Calculations on an O atom (bonded to 3 In and 1 Zn; 3.15 Å from the defect) at an O vacancy (charge +2; the missing O was bonded to 4 In and 1 Zn; nearest metals In at 2.3 Å, In at 2.3 Å, Zn at 2.4 Å, In at 2.4 Å and In at 2.5 Å) in amorphous In-Zn oxide (In:Zn = 2:1) with r2SCAN (remark: not checked against measurements; a learned potential made the glass; without the cell's charged background, about 0.2 eV higher per unit of positive charge; with the core hole its sign may differ) yield an initial-state chemical shift of the O 1s binding energy from its mean in the defect-free film of 0.14 eV and a defect-induced initial-state shift in the O 1s binding energy of the same atom of 0.14 eV.
With r2SCAN+rVV10, we obtain for cubic TaN(100) from a bare start, with 2.6 N per nm² substituted, each by 2 O (0.77 nm² cell) (remark: a rebuilt layer, which a real surface needn't reach; from a provisional projection; r2SCAN+rVV10's magnetism here may be an artefact; the starting surface has a lower form) a pre-modification mean ICOHP of the back bonds to N that survive, at surface Ta that becomes bonded to 1 added O of -4.07 eV and an ICOHP_avg,after of retained Ta–N back bonds for surface Ta coordinated by 1 added O of -5.62 eV.
With harmonic transition-state theory on optB88-vdW//rev-vdW-DF2, we obtain for the reaction Hf(NH3)CpCl3* → Hf(NH2)CpCl3* + H* on Hf/N-terminated HfN(100) (remark: the same calculation in rev-vdW-DF2 missed its lab check on barriers; the barrier may be far too high, as the path may not begin at the reactant's lowest pose) a log10 of the reverse reaction rate per site in s⁻¹ at unit coverages and 300 °C of -11.4.
Calculations on the aqueous cleavage of the Si-O bond of Si(OH)3-OAs(OH)2 (a cluster model of arsenic-doped oxide) by OH⁻ with N(CH3)4⁺ (3 further explicit waters, etchant at 1 mol/L, its parts already together, associative path) with PBE0-D3(BJ)/SMD//B3LYP-D4 (remark: this method missed its lab check) yield a reactant-complex free energy at 25 °C, referenced to the free reactants of -29.1 kJ/mol, an activation free energy ΔG‡ from the isolated reactants to TS1 at 25 °C (H transfer with formation of the Si-O bond) of 18.6 kJ/mol, a Gibbs energy of the addition intermediate at 25 °C measured from the isolated reactants of 6.0 kJ/mol, a free energy of the second transition state (Si–O bond breaking) relative to the isolated reactants at 25 °C of 16.8 kJ/mol and a product-complex free energy at 25 °C, referenced to the free reactants of -25.5 kJ/mol.
With PBEsol on HSE06 geometries, we obtain for a Si atom occupying a Hf lattice site next to a Ta atom occupying a Hf lattice site in ordered Hf0.5Zr0.5O2 [No. 7] (polar orthorhombic phase, Hf and Zr in alternate (001) planes, charge 0, spin 1/2, about C1 symmetry, nucleus: O with 2 Zr at 2.08 to 2.13 Å and 1 Ta at 2.14 Å, 2.14 Å from the atom with the most spin) (remark: this charge is never the stable one) a ¹⁷O A_iso of 2.06 MHz, a ¹⁷O anisotropic HFCC A_aniso (A∥ = A_iso + 2A_aniso) of -3.74 MHz, a ¹⁷O quadrupolar coupling constant CQ of 0.88 MHz and a site spin magnetisation (Voronoi-cell integration) of 0.040 electrons.
With HSE06, we obtain for Cl on O's site in amorphous In-Ga-Zn oxide (In:Ga:Zn = 2:1:1) (mean over sites) (remark: a learned potential made the glass; not checked against measurements; the sites that gave a value needn't be typical) a Fermi level, counted upwards from the conduction band minimum, at which the ion takes two electrons and parts into a neutral O vacancy and a distant ion (charge +1) of 0.36 eV.
With transition-state theory on r2SCAN+rVV10, we obtain for the etch step Br2(g) → Br (on a further H) + Br (on the site's own Ge and its neighbour Ge), with the surface's Ge-Ge (the named bond) and Ge-Ge and Ge-H parted, which frees HBr (the first reaction of Br2 near the Ge-Ge back bond of (*Ge)(*GeH)GeBr2; once the site has reacted with 1 HBr) on Ge(110) capped by a monolayer of H, one on each topmost Ge (1.36 nm² cell) (remark: this method missed its lab check on barriers; a lower path may exist; another bond may react more easily) a log10 of the pseudo-first-order rate constant in s⁻¹ per free site, from the gas at 1 Torr and 25 °C of 2.3, a log10 of the pseudo-first-order rate constant in s⁻¹ per free site, from the gas at 1 Torr and 250 °C of 2.3, a log10 of the pseudo-first-order rate constant in s⁻¹ per free site, from the gas at 1 Torr and 600 °C of 2.4, a log10 of the rate coefficient in s⁻¹ for crossing the activation barrier from the adsorbed state, 25 °C of 5.1, a log10 of the rate coefficient in s⁻¹ for crossing the activation barrier from the adsorbed state, 250 °C of 8.3 and a log10 of the rate coefficient in s⁻¹ for crossing the activation barrier from the adsorbed state, 600 °C of 10.0.
With r2SCAN, we obtain for the 14 O atoms (those within 4 Å of the defect) at an O vacancy (charge +2; the missing O was bonded to 3 Ga; nearest metals Ga at 2.1 Å, Ga at 2.3 Å, Ga at 2.7 Å, Ga at 2.7 Å and Ga at 3.8 Å) in amorphous In-Ga oxide (In:Ga = 1:5) (remark: not checked against measurements; a learned potential made the glass; without the cell's charged background, about 0.2 eV higher per unit of positive charge) an average O 1s XPS binding-energy shift (initial-state approximation, referenced to the same atoms without the defect) of 0.43 eV.